FePt2Ni (I-4m2); PBEsol; density of states within about 0.2 eV of the Fermi level 1.034 states/eV per atom; mean Fermi velocity 2.482 10⁵ m/s; spin polarisation near the Fermi level -46.48 %; shear modulus (Hill average) 87.06 GPa; Young's modulus (Hill average) 233.2 GPa; elastic constant C11 304.7 GPa
TiTa₂Ru₄Al (#166); HSE06; density of states within about 0.2 eV of the Fermi level 0.241 states/eV per atom
SrNi₄Sn₂, (101) thin film, ~8 Å thick; HSE06; density of states within about 0.2 eV of the Fermi level 0.397 states/eV per atom
(112̄0) Ti₄InGeC₂ surface (#187), d_slab = 6.2 Å; r2SCAN; density of states within about 0.2 eV of the Fermi level 0.645 states/eV per atom
TaTi2Sn2Se10 (C2/m), sheet, 2 layers; MS-PBEl (remark: doubtful: the cells may differ in a second way, such as a distortion that only some of them made, so their differences needn't come from the stated change); density of states within about 0.2 eV of the Fermi level 0.287 states/eV per atom
Nb₃Si₂ (#127); PBEsol; density of states within about 0.2 eV of the Fermi level 0.669 states/eV per atom
TiNb (#221); LDA; density of states within about 0.2 eV of the Fermi level 2.012 states/eV per atom; mean Fermi velocity 3.799 10⁵ m/s
(101) Ru₄CuAl₅ surface (#83), d_slab = 11.0 Å; HSE06; density of states within about 0.2 eV of the Fermi level 0.267 states/eV per atom
ZrRhCuIn, (110) film, about 9 Å thick, with Ag for the outermost Cu; HSE12+SOC; density of states within about 0.2 eV of the Fermi level 0.442 states/eV per atom
(010) CaAg₂ZnF₈ surface (#12), d_slab = 10.3 Å; r2SCAN+D3(BJ); density of states within about 0.2 eV of the Fermi level 0.482 states/eV per atom
Sr3CaZn2 (P4mm); r2SCAN+SOC; density of states within about 0.2 eV of the Fermi level 0.822 states/eV per atom
(010) Sr₃NiAu surface (#12), d_slab = 8.2 Å; PBEsol; density of states within about 0.2 eV of the Fermi level 0.757 states/eV per atom